Calculated properties

Sn2STeSe2 [Cm] by DD-RSH-CAM -> calculated band-gap energy 2.37 eV
InAlAsSb [Pmm2] by vdW-DF-C09 -> calculated band-gap energy 0.20 eV
ZrS3 [P21/m], under uniaxial strain of -1.5% in the [010] direction by HSE06+D3(BJ) -> calculated band-gap energy 1.69 eV; vs lab value: unstrained ZrS3 (ZrSe3 type, P21/m): optical gap = 2.2 eV (optical absorption)
ilmenite NiTiO3 [R-3] by B3LYP (remark: not the ground state; doubtful: the step to a band edge, which was taken from another method's bands, may not hold here) -> calculated band-gap energy 4.22 eV
VB [Pnma] by hybrid DFT (HSE06) -> calculated band-gap energy 0.00 eV; vs lab value: VB (Cmcm): band gap = 0 eV (metallic, no gap)
ScInSb2S6 [R3m], +3% (0001) biaxial strain, out-of-plane dimension fixed by rMS-RPBEl -> calculated band-gap energy 0.73 eV
Zr4AgGa [I422] by mBEEF -> calculated band-gap energy 0.00 eV
K2HgSnSSe3 [Cm] by hybrid DFT (HSE06) -> calculated band-gap energy 1.49 eV
Sn4GeSi3 [R3m], shear strain of +6.75% between the [1-100] and [0001] directions by hybrid DFT (HSE06) -> calculated band-gap energy 0.00 eV
Sr2Ir2AlSi [P4mm], ε_biax = -4.5% in the (001) plane by hybrid DFT (HSE06) -> calculated band-gap energy 0.00 eV
Fr2KInH2F4 [I4/mmm] by DD-r2SCANH+SOC -> calculated band-gap energy 8.57 eV
HfAsP [P4/nmm] by TM -> calculated band-gap energy 0.00 eV
KNO2 [C2] by hybrid DFT (HSE06) -> calculated band-gap energy 4.46 eV
Mg2SnSiN4 [I-42m], at 20 GPa by PBE0 -> calculated band-gap energy 4.09 eV
CdMgTe2 [Pmm2] by HISS -> calculated band-gap energy 2.65 eV
TiHf2NbC2 [Pm] by HISS -> calculated band-gap energy 0.00 eV
SrZn2 [I41/amd] by BLYP -> calculated band-gap energy 0.00 eV
CsSnGaF6 [P1], under uniaxial strain of -3.6% in the [001] direction by hybrid DFT (HSE06) (remark: doubtful: this method may have relaxed the cell to another structure than the given one) -> calculated band-gap energy 5.59 eV
Zn2HfO4 [Cmmm] by hybrid DFT (HSE06) -> calculated band-gap energy 3.91 eV
Cu2InSnSb2 [R3m] by hybrid DFT (HSE06) -> calculated band-gap energy 0.00 eV
Sc2SeP [R-3m] by DFT (LDA) -> calculated band-gap energy 0.00 eV
W3Ta8Mo [Immm] by HISS -> calculated band-gap energy 0.00 eV
MoN [P-62m] by DFT (PBEsol) -> calculated band-gap energy 0.00 eV; vs lab value: MoN (phase not stated): band gap = 0 eV (a metal, no gap)
MgPb2SnS4 [P2/m], under uniaxial strain of -1.2% in the [100] direction by DFT (PBEsol) -> calculated band-gap energy 0.00 eV